Calculated properties

triclinic Ag<sub>4</sub>Al<sub>7</sub>Ca<sub>3</sub> in P-1 was studied in DFT-PBEsol, where its electronic DOS in a window of about ±0.4 eV centered on the Fermi energy equals 0.389 states/eV per atom. Within MS-B86bl, tetragonal MgSc<sub>2</sub>Sn in P4/mmm is found to have an electronic DOS in a window of about ±0.4 eV centered on the Fermi energy of 0.926 states/eV per atom. A neutral Pt-site vacancy (V<sub>Pt</sub>) (site 3 of 3) in rhombohedral Pt<sub>4</sub>Th<sub>3</sub> in R-3 (supercell of 28 atoms) was studied in r2SCAN+D3(BJ), where its electronic DOS in a window of about ±0.4 eV centered on the Fermi energy equals 0.648 states/eV per atom. Within hybrid DFT (HSE06), Pb at the In position (Pb<sub>In</sub>) in rhombohedral BiInO<sub>2</sub> in R-3m (1 of 7 replaced) is found to have an electronic DOS in a window of about ±0.4 eV centered on the Fermi energy of 0.104 states/eV per atom. monoclinic Hf<sub>2</sub>Te<sub>8</sub>TiW in C2/m was studied in DFT (LDA), where its electronic DOS in a window of about ±0.4 eV centered on the Fermi energy equals 0.559 states/eV per atom. Pt5Pd3 in R-3m was studied in DFT (r2SCAN), where its electronic DOS in a window of about ±0.4 eV centered on the Fermi energy equals 1.543 states/eV per atom. Within DFT (LDA), a neutral N vacancy in In3GaN2As2 in Cmm2 (32-atom cell) is found to have an electronic DOS in a window of about ±0.4 eV centered on the Fermi energy of 0.191 states/eV per atom. Cu at the Pd position (Cu<sub>Pd</sub>) in half-Heusler BiDyPd (1 of 8 replaced) was studied in hybrid DFT (HSE06) (remark: doubtful: the cells may be in different spin or electronic states, so their differences needn't come from the stated change), where its electronic DOS in a window of about ±0.4 eV centered on the Fermi energy equals 0.191 states/eV per atom, its spin polarisation near the Fermi level equals 20.72 %, its net μ<sub>spin</sub> per cell equals 40.57 Bohr magnetons and its maximum local spin moment equals 5.049 Bohr magnetons. Sb at the Co position (Sb<sub>Co</sub>) in chi-Co<sub>3</sub>W (1 of 18 replaced) was studied in DFT (r2SCAN), where its electronic DOS in a window of about ±0.4 eV centered on the Fermi energy equals 0.650 states/eV per atom, its spin polarisation near the Fermi level equals 12.54 %, its net μ<sub>spin</sub> per cell equals 9.889 Bohr magnetons and its maximum local spin moment equals 1.080 Bohr magnetons. A neutral Zr-site vacancy (V<sub>Zr</sub>) (next to 3 C and 3 N) in monoclinic C<sub>2</sub>Hf<sub>2</sub>N<sub>3</sub>Zr<sub>3</sub> in Cm (supercell of 30 atoms) was studied in hybrid DFT (HSE06), where its electronic DOS in a window of about ±0.4 eV centered on the Fermi energy equals 0.178 states/eV per atom. The point defect V_P⁰ in CaMnNiP2 in I-4m2 (25-atom cell) was studied in DFT (r2SCAN) (remark: doubtful: it relaxed to a cell whose proportions differ from the given one's by over 8%), where its electronic DOS in a window of about ±0.4 eV centered on the Fermi energy equals 0.487 states/eV per atom, its spin polarisation near the Fermi level equals 25.06 %, its net μ<sub>spin</sub> per cell equals 17.77 Bohr magnetons and its maximum local spin moment equals 3.745 Bohr magnetons. Within DFT-PBEsol, a neutral Ti-site vacancy (V<sub>Ti</sub>) (site 2 of 3) in rhombohedral Al<sub>2</sub>C<sub>3</sub>Ta<sub>2</sub>Ti<sub>3</sub> in R3m (supercell of 40 atoms) is found to have an electronic DOS in a window of about ±0.4 eV centered on the Fermi energy of 0.368 states/eV per atom. Hf at the Pd position (Hf<sub>Pd</sub>) in CsCl-type AlPd (6.25% Hf substitution) was studied in hybrid DFT (HSE06), where its electronic DOS in a window of about ±0.4 eV centered on the Fermi energy equals 0.337 states/eV per atom. HfAg5 in P4/mmm was studied in DFT-PBEsol, where its electronic DOS in a window of about ±0.4 eV centered on the Fermi energy equals 0.487 states/eV per atom, its Voigt–Reuss–Hill shear modulus equals 36.25 GPa, its E<sub>VRH</sub> equals 98.70 GPa, its C<sub>11</sub> equals 155.3 GPa, its C<sub>12</sub> equals 89.51 GPa and its C<sub>13</sub> equals 107.2 GPa. Pb at the In position (Pb<sub>In</sub>) (site 2 of 3) in orthorhombic AgBa<sub>2</sub>In<sub>4</sub>Pd<sub>3</sub> in C222 (1 of 12 replaced) was studied in DFT (r2SCAN), where its electronic DOS in a window of about ±0.4 eV centered on the Fermi energy equals 0.537 states/eV per atom. Within mBEEF, cubic CoV<sub>3</sub> in Pm-3n is found to have an electronic DOS in a window of about ±0.4 eV centered on the Fermi energy of 0.949 states/eV per atom.